Simulation summary

## Sb6Se4Te5 in C2/m, sheet, 1 layer
PBEsol+D3(BJ) results
calculated band gap: 0.29 eV

## Y2TaNb3Ge4 in C222
r²SCAN results
calculated band gap: 0.00 eV

## AlGaSeSTe in Cc
HSE12 results
calculated band gap: 3.11 eV

## FeCoB2 in Pmc21, #26
PBEsol results
calculated band gap: 0.00 eV

## CaMg2Cu4 in I4/mmm, (100) surface, 9.9 Å film
HSE06 results
calculated band gap: 0.00 eV

## Ba3MgGe2 in Ibam, (100) surface, 11.5 Å film
HISS results
calculated band gap: 0.00 eV

## CdAl4As4Se (11-20) surface in R3m, #160, t_film = 6.1 Å
N12-SX results
calculated band gap: 1.00 eV

## BaLa2Co (11-20) surface in P-3m1, #164, t_film = 10.1 Å
TASK results
calculated band gap: 0.00 eV

## GdBi (001) surface in Fm-3m, #225, t_film = 15.7 Å
HSE06 results
calculated band gap: 0.00 eV

## ordered SnSe1.5Te0.5 in Pmn21, #31, freestanding sheet, N = 2 layers
HSE12s results
calculated band gap: 0.48 eV

## ordered InP0.5Sb0.5, thin (110)-oriented layer, around 9 Å in thickness
HSE06 results
calculated band gap: 1.60 eV

## ordered Cd0.25Zn0.75Te (010) surface in Cm, #8, t_film = 6.5 Å
HISS+SOC results
calculated band gap: 2.49 eV

## RbK2OsO4 in I-4m2, #119
r²SCAN results
remark: doubtful: the run may have ended in a false, metastable or unconverged electronic or spin state
calculated band gap: 0.00 eV

## PdZrAs2 in P4/nmm, (100) surface, 3.9 Å film
HSE06 results
calculated band gap: 0.00 eV

## Ta3W4Mo2 in P-3m1, (10-10) surface, 7.8 Å film
SCAN+rVV10 results
calculated band gap: 0.00 eV

## Y3Ag2In in P4/mmm, (101) surface, 13.7 Å film
PBEsol results
calculated band gap: 0.00 eV